Task: estimate the DFT-r2SCAN result for an O atom (bonded to 4 In; 3.58 Å from the defect) at an O vacancy (charge +2; the missing O was bonded to 4 In; nearest metals In at 2.0 Å, In at 2.4 Å, In at 2.5 Å, In at 2.7 Å and In at 3.2 Å) in a-In2O3 (remark: such values missed their lab check; a learned potential made the glass; includes a lasting rearrangement of the glass; the sign means little, as η is near 1).
Answer: oxygen-17 quadrupolar coupling C_Q -2.45 MHz and quadrupole asymmetry parameter η 0.98

Task: estimate the LAK on r2SCAN geometries result for an O atom (bonded to 1 In and 3 Ga; 3.68 Å from the defect) at an O vacancy holding one H (charge -1; as H on metal; the missing O was bonded to 1 In, 1 Ga and 1 Zn; nearest metals Zn at 1.5 Å, Ga at 2.0 Å, In at 2.8 Å, In at 3.2 Å and Ga at 3.3 Å) in amorphous InGaZnO4 quenched at 270 K/ps (remark: such values missed their lab check; a learned potential made the glass; it may ionize in a larger cell; metals trap two of the electrons, and in HSE06 such forms are almost never as stable as charge +1).
Answer: oxygen-17 quadrupolar coupling C_Q 1.96 MHz

Q: What does HSE06 on r2SCAN geometries give for an O atom (bonded to 1 In and 2 Ga at 1.87 to 2.10 Å) in amorphous In-Ga oxide (In:Ga = 1:2) (defect-free, quenched sample 2) (remark: such values missed their lab check; a learned potential made the glass)?
A: The oxygen-17 quadrupolar coupling C_Q is 5.35 MHz.

Task: estimate the HSE06 on r2SCAN geometries result for an O atom (of a hydroxyl; neighbours In at 2.13 Å (which has 5 O), In at 2.26 Å (6 O), In at 2.56 Å (6 O); H at 0.979 Å; 0.98 Å from the defect) at interstitial H (charge -1; as a hydroxyl; nearest metals In at 2.7 Å, In at 2.7 Å, Ga at 2.9 Å, In at 3.0 Å and In at 3.0 Å) in a-InGaO (In:Ga = 1:1) (remark: such values missed their lab check; a learned potential made the glass; metals trap two of the electrons, and in HSE06 such forms are almost never as stable as charge +1).
Answer: oxygen-17 quadrupolar coupling C_Q -5.27 MHz and quadrupole asymmetry parameter η 0.52

Task: estimate the DFT-r2SCAN result for an O atom (bonded to 3 Ga; 2.97 Å from the defect) at interstitial H (charge +1; as a hydroxyl; nearest metals Ga at 2.3 Å, Ga at 2.4 Å, Ga at 2.4 Å, Ga at 2.8 Å and Ga at 3.0 Å) in a-Ga2O3 (remark: such values missed their lab check; a learned potential made the glass).
Answer: oxygen-17 quadrupolar coupling C_Q 6.32 MHz and quadrupole asymmetry parameter η 0.38

Q: What does LAK on r2SCAN geometries give for an O atom (bonded to 3 In and 1 Ga; 2.69 Å from the defect) at an O vacancy (charge 0; the missing O was bonded to 4 In; nearest metals In at 1.9 Å, In at 2.1 Å, In at 2.2 Å, In at 2.6 Å and In at 3.6 Å) in amorphous In-Ga oxide (In:Ga = 2:1) (remark: such values missed their lab check; a learned potential made the glass; it may ionize in a larger cell)?
A: The oxygen-17 quadrupolar coupling C_Q is 2.68 MHz.

Q: What does HSE06 on r2SCAN geometries give for an O atom (bonded to 4 In; 3.96 Å from the defect) at interstitial H (charge -1; as a hydroxyl; nearest metals Zn at 2.4 Å, Zn at 2.4 Å, Ga at 2.5 Å, Zn at 2.6 Å and Ga at 2.8 Å) in amorphous mixed oxide of indium, gallium and zinc in the atomic proportions 4:2:3 (remark: such values missed their lab check; a learned potential made the glass; it may ionize in a larger cell; metals trap two of the electrons, and in HSE06 such forms are almost never as stable as charge +1)?
A: The oxygen-17 quadrupolar coupling C_Q is 2.91 MHz.

Q: What does LAK on r2SCAN geometries give for an O atom (bonded to 1 Ga and 3 Zn; 3.52 Å from the defect) at an O vacancy holding one H (charge -1; as H on metal; the missing O was bonded to 1 In, 1 Ga and 2 Zn; nearest metals Ga at 1.9 Å, Zn at 2.0 Å, Zn at 2.3 Å, In at 2.9 Å and Zn at 3.5 Å) in amorphous mixed oxide of indium, gallium and zinc in the atomic proportions 1:3:6 (remark: such values missed their lab check; a learned potential made the glass; it may ionize in a larger cell; metals trap two of the electrons, and in HSE06 such forms are almost never as stable as charge +1)?
A: The oxygen-17 quadrupolar coupling C_Q is 3.15 MHz.

Task: estimate the HSE06 on r2SCAN geometries result for an O atom (bonded to 2 In and 1 Ga; 2.95 Å from the defect) at an O vacancy holding one H (charge +1; as H on metal; the missing O was bonded to 1 In, 1 Ga and 1 Zn; nearest metals Ga at 1.8 Å, In at 2.3 Å, Zn at 2.6 Å, Ga at 3.3 Å and Zn at 3.5 Å) in amorphous mixed oxide of indium, gallium and zinc in the atomic proportions 2:1:1 (remark: such values missed their lab check; a learned potential made the glass).
Answer: oxygen-17 quadrupolar coupling C_Q 4.11 MHz

Q: What does LAK on r2SCAN geometries give for an O atom (bonded to 3 Ga; 2.22 Å from the defect) at an O vacancy (charge 0; the missing O was bonded to 3 Ga; nearest metals Ga at 1.4 Å, Ga at 1.6 Å, Ga at 2.3 Å, Zn at 3.2 Å and Ga at 3.3 Å) in a-GaZnO (Ga:Zn = 2:1) (remark: such values missed their lab check; a learned potential made the glass)?
A: The oxygen-17 quadrupolar coupling C_Q is 5.53 MHz.

Task: estimate the LAK on r2SCAN geometries result for an O atom (bonded to 3 In and 1 Ga; 3.32 Å from the defect) at interstitial H (charge -1; as H on metal; nearest metals In at 1.8 Å, In at 2.7 Å, In at 2.7 Å, In at 3.1 Å and In at 3.1 Å) in amorphous mixed oxide of indium, gallium and zinc in the atomic proportions 10:1:1 (remark: such values missed their lab check; a learned potential made the glass; usually not the lowest form at this charge).
Answer: oxygen-17 quadrupolar coupling C_Q 2.03 MHz

Q: What does LAK on r2SCAN geometries give for an O atom (bonded to 2 In and 1 Ga; 3.69 Å from the defect) at interstitial H (charge -1; as a hydroxyl; nearest metals Ga at 2.5 Å, Zn at 2.7 Å, In at 2.7 Å, Zn at 3.1 Å and In at 3.2 Å) in amorphous mixed oxide of indium, gallium and zinc in the atomic proportions 4:1:1 (remark: such values missed their lab check; a learned potential made the glass; it may ionize in a larger cell; metals trap two of the electrons, and in HSE06 such forms are almost never as stable as charge +1)?
A: The oxygen-17 quadrupolar coupling C_Q is 4.68 MHz.